Calculated properties

Within r2SCAN meta-GGA, Bi2O2(SeO3) (space group Cmc21) is found to have a ρ of 7.76 g/cm3, an energy above the convex hull of competing phases of 30 meV/atom and a cohesive energy of the solid of 3.81 eV per atom. Within r2SCAN linear response, Monte Carlo, OsSBr₇ (space group P1, No. 1) (transition: Néel) is found to have a T_N (linear response) of 96 K. Within r2SCAN+U, CrTcSbO6 (space group P42nm) is found to have a volume per atom of 10.9 Å³ per atom. BaFeBO₄ (space group P6₃, No. 173) was studied in r2SCAN+U+rVV10, where its E_form equals -2.52 eV per atom. Within r2SCAN meta-GGA, YCoGa5 (space group P4/mmm) is found to have a total magnetic moment per atom of 0.00 Bohr magnetons per atom. CdMn₄O₅ (space group R-3m, No. 166) (start: r²SCAN) was studied in G₀W₀@r2SCAN, where its G0W0 quasiparticle band gap (r2SCAN starting point) equals 1.49 eV, its minimum spin-conserving direct band gap (r2SCAN+G0W0) equals 1.49 eV, its splitting between majority- and minority-spin conduction band minima in r²SCAN-based G0W0 equals 0.00 eV and its VBM spin splitting from G0W0 with an r2SCAN starting point equals 0.00 eV. Fe₂AlO₄ spinel (space group Fd-3m, No. 227) was studied in r2SCAN+U, where its E_form equals -2.19 eV per atom. Within r2SCAN meta-GGA, SrP₂N₄ (space group Imm2, No. 44) is found to have a ρ of 3.90 g/cm3 and a cohesive energy of the solid of 4.99 eV per atom. TiV2I6 (space group P-3m1) was studied in r2SCAN+U+rVV10 (remark: the magnetic order is undecided), where its total magnetic moment per atom equals 0.00 Bohr magnetons per atom. sodium hexachlorotitanate(III) (Na₃TiCl₆) (space group Pmma, No. 51) was studied in r2SCAN meta-GGA, where its volume per atom equals 24.1 Å³ per atom. Within DFT (PBEsol), Li3Ti4O9 (space group C2/m) is found to have a volume per atom of 9.7 Å³ per atom. Within rev-vdW-DF2, Ca₂ThBr₆ (space group P3m1, No. 156) is found to have a total magnetic moment per atom of 0.00 Bohr magnetons per atom.